First-principles data

Calculations on the reaction Al(CH3)2Cl* → Al(CH3)2* + Cl* on Al-terminated Al3Ta(110) precovered with 17.9 Ta per nm² (1.4 nm² cell) with harmonic transition-state theory on r²SCAN+rVV10//rev-vdW-DF2 (remark: the same calculation in rev-vdW-DF2 missed its lab check on clean surfaces' barriers; no saddle was found on the path; may be too fast, as any rise to the separated fragments isn't counted) yield a log10 of the reactive uptake coefficient per gas-surface collision at T = 300 °C of 0.0.
With r²SCAN on r²SCAN+rVV10 geometries, we obtain for a surface O atom (bonded to H and Si, and to Zr of the adsorbate; level with the adsorbate-free surface's top heavy atom) beside reacted Zr(OiPr)4 (turned into C12H29O4Zr (with H from the slab, on O)) on α-cristobalite SiO₂ (101) with silanol number αOH = 4.9 nm⁻² (single silanols) (at a coverage of 0.61/nm²) (remark: other products may be lower) an atoms-in-molecules (AIM) charge on O in the ground state of -1.48 e and a Bader atomic charge q(O) in the core-hole final state, hole charge counted of -0.91 e.
Calculations on an extra yttrium atom in fluorosilicate glass (SiOF) with F content of 7% (q = +1, ensemble mean over amorphous models, lowest-energy site in each) with r2SCAN (remark: the glass is a bond-switching model) yield a QB(Y) of 2.26 e and a net spin magnetization of 0.0 μB.
Calculations on an Al vacancy near the interface of SiO2 on the polar faces of Al0.25Ga0.75N (0.6 Å into the Al0.25Ga0.75N from interface 1, the metal face, (0001), of Al0.25Ga0.75N against SiO2, at a site bonded to 3 N + 1 O) with HSE06 (remark: one site in one model; this method missed its lab check) yield a -1/-2 CTL relative to the Al₀.₂₅Ga₀.₇₅N VBM of 2.02 eV, a depth of the (-1/-2) level below the Al₀.₂₅Ga₀.₇₅N conduction band minimum of 1.70 eV, a thermodynamic charge-state transition energy (-1/-2) measured from the valence band top of amorphous SiO₂ of 3.00 eV, a trap level (-1/-2) below EC of a-SiO₂ of 4.47 eV, a -2/-3 CTL relative to the Al₀.₂₅Ga₀.₇₅N VBM of 2.82 eV and a depth of the (-2/-3) level below the Al₀.₂₅Ga₀.₇₅N conduction band minimum of 0.90 eV.
With PBEsol on HSE06 geometries, we obtain for the C_N–O_N center in wurtzite aluminum nitride (No. 186) (charge +1, spin 1/2, about C1 symmetry, nucleus: Al with 3 N at 1.86 to 1.89 Å and 1 C at 2.04 Å, 2.04 Å from the atom with the most spin) (remark: the isotropic part lacks core polarization) a ²⁷Al isotropic hyperfine coupling constant of 40.7 MHz and a b(²⁷Al) = (A∥ − A_iso)/2 of 15.7 MHz.
Calculations on gaseous NbH(OiPr)2 (name: hydridodiisopropoxoniobium) with ωB97M-V//ωB97X-D3(BJ) (remark: not checked against measurements) yield an adiabatic ionization potential of 6.36 eV.
Calculations on the splitting of surface-bound CH₃NC(CH₃)N into surface-bound CH₃CNCH₃ and one nitrogen adatom on the nickel/silicon-terminated (010) face of NiSi (b the shortest axis, c the longest) with optB88-vdW//rev-vdW-DF2 (remark: the same calculation in rev-vdW-DF2 missed its lab check) yield an activation energy (Ea) relative to the adsorbed reactant state of 0.99 eV.
With r²SCAN with semicore states, we obtain for a Zn atom (bonded to 4 O at 1.93 to 2.02 Å) (the lower in coupling of 2 such) in amorphous mixed oxide of indium, gallium and zinc in the atomic proportions 1:3:6 (quenched structure 7, no defects) (remark: such values missed their lab check; a learned potential made the glass) an electric quadrupole interaction constant C_Q(⁶⁷Zn) of 10.4 MHz.